Computed values

Calculations on wurtzite gallium nitride (+1% strain applied along the [11-20] axis) with GLLB-SC yield a theoretical band gap of 2.83 eV. When unstrained GaN (hexagonal, P63mc) is measured, the band gap is 3.44 eV (298 K).
Calculations on PtNiSi2 in Pmn21 (-3% biaxial strain in the (001) plane) with DFT (PBE) yield an electronic density of states near the Fermi level (within about 0.2 eV) of 0.323 states/eV per atom, a strain energy per atom of 22.63 meV/atom and a mean in-plane stress (negative in compression) of -8.869 GPa.
With r2SCAN+rVV10, we obtain for Zr2TiTaSi4 in Pmm2, no. 25 an electronic density of states near the Fermi level (within about 0.2 eV) of 0.413 states/eV per atom.
With optB86b-vdW, we obtain for palladium disulfide in Pbca, no. 61 an electronic density of states near the Fermi level (within about 0.4 eV) of 0.222 states/eV per atom.